Computed values

## CsRh2Si2 (I4/mmm)
r2SCAN+rVV10, from the optical spectrum results
free-carrier plasma energy: 3.20 eV

## Zn3Ba2I (R-3m)
r2SCAN+rVV10, from the optical spectrum results
free-carrier plasma energy: 3.98 eV

## BaCu2As2 (P4/nmm)
r2SCAN, from the optical spectrum results
free-carrier plasma energy: 4.36 eV

## Pd3Sb (Fm-3m)
r2SCAN, from the optical spectrum results
free-carrier plasma energy: 7.22 eV